DFT results

Mg3CdTe4 (P-43m), B on Te's site, an ordered alloy; DD-RSH-CAM; spectral width of the emission at T = 300 K (h⁺ capture, initial q = -1): 0.40 eV
cubic BAs (F-43m), Au on B's site; hybrid DFT (HSE06); spectral width of the emission at T = 300 K (h⁺ capture, initial q = -1): 0.21 eV
zircon-type ZrSiO4, nitrogen interstitial; DD-RSH-CAM (remark: a lower state may be missing; this method missed its lab check on levels); spectral width of the emission at T = 300 K (h⁺ capture, initial q = -1): 0.92 eV
luzonite Ga3AlAs4 (P-43m), Ti on Al's site, an ordered alloy; DD-RSH-CAM (remark: this method missed its lab check on levels); spectral width of the emission at T = 300 K (h⁺ capture, initial q = -1): 0.19 eV
3R-MoS2, bromine-on-sulfur substitution, Wyckoff 3a site, 3-fold coordinated by Mo, mean neighbour distance 2.40 Å; hybrid DFT (HSE06) (remark: this method missed its lab check on levels); spectral width of the emission at T = 300 K (h⁺ capture, initial q = 0): 0.21 eV
yttrium aluminum garnet (Y3Al5O12), silver-on-aluminum substitution, Wyckoff 16a site, 6-fold coordinated by O, mean neighbour distance 1.92 Å; hybrid DFT (HSE06); spectral width of the emission at T = 300 K (h⁺ capture, initial q = -2): 0.72 eV
GaAl7N8 (Cm), interstitial Ag, an ordered alloy; hybrid DFT (HSE06) (remark: a lower state may be missing; this method missed its lab check on levels); luminescence band width at 300 K for capture of an electron by the defect with charge +2: 0.53 eV
MgZn7Se8 (No. 216), tungsten-on-zinc substitution, ordered alloy, Wyckoff position 4b, coordinated by 4 Se at an average distance of 2.47 Å; hybrid DFT (HSE06); spectral width of the emission at T = 300 K (h⁺ capture, initial q = +1): 0.37 eV
zinc-blende ZnSe (F-43m), Pd on Zn's site; hybrid DFT (HSE06); spectral width of the emission at T = 300 K (h⁺ capture, initial q = -1): 0.28 eV
InAl3P4 (P-43m), B on P's site, an ordered alloy; hybrid DFT (HSE06); luminescence band width at 300 K for capture of an electron by the defect with charge -1: 0.32 eV
m-ZrO2, titanium interstitial; DD-RSH-CAM (remark: a lower state may be missing; this method missed its lab check on levels); luminescence band width at 300 K for capture of an electron by the defect with charge +4: 0.75 eV
MgZnO2 (Pmc21), Ag on Zn's site, an ordered alloy; hybrid DFT (HSE06); luminescence band width at 300 K for capture of an electron by the defect with charge 0: 0.63 eV